DFT results

Q: What does RPBE//rev-vdW-DF2 give for C2H5 adsorbed on (0001)-oriented ruthenium after prior adsorption of 1.9 C₅H₅ groups per nm² (supercell area of 1.59 nm²) (remark: the same calculation in rev-vdW-DF2 missed its lab check on clean surfaces; the clean surface's cell may differ in width)?
A: The E_ads − E_ads(clean surface), positive if weaker is 0.34 eV.

Task: estimate the rev-vdW-DF2 result for OOH adsorbed on Rh(111) precovered with 6.0 Cl per nm² (1.01 nm² cell) (remark: this method missed its lab check on clean surfaces; an adsorbed state may be short-lived; a bond is so stretched that an adsorbate may be little more than its pieces; includes a transfer of charge that depends on the cell, and is probably overstated).
Answer: E_ads − E_ads(clean surface), positive if weaker 0.41 eV

Task: estimate the optB88-vdW//rev-vdW-DF2 result for H2O adsorbed on Ir(111) precovered with 1.9 hfac per nm² (1.61 nm² cell, hfac: hexafluoroacetylacetonate) (remark: the same calculation in rev-vdW-DF2 missed its lab check on clean surfaces; the layer rearranges into a higher form than its reference, and a lower one may exist; the clean surface's cell may differ in width).
Answer: E_ads − E_ads(clean surface), positive if weaker -0.34 eV

Q: What does r2SCAN+rVV10//rev-vdW-DF2 give for C6H6 adsorbed on Mo(321) precovered with 16.2 O per nm² (1.11 nm² cell) (remark: the same calculation in rev-vdW-DF2 missed its lab check on clean surfaces; it binds differently on the clean surface)?
A: The E_ads − E_ads(clean surface), positive if weaker is 2.12 eV.

Task: estimate the r2SCAN+rVV10//rev-vdW-DF2 result for CH3-precovered (7.9 nm⁻²), Si-terminated TaSi2(10-12) with adsorbed SiHI2 (supercell area of 1.53 nm²) (remark: the same calculation in rev-vdW-DF2 missed its lab check on clean surfaces; the surface itself rearranges; an adsorbed state may be short-lived; the layer has a lower arrangement that the search missed).
Answer: E_ads − E_ads(clean surface), positive if weaker 0.33 eV